Simulation summary

* W2TaSi2C5 in P3m1: GGA-PBEsol formation energy per atom 0.26 eV atom⁻¹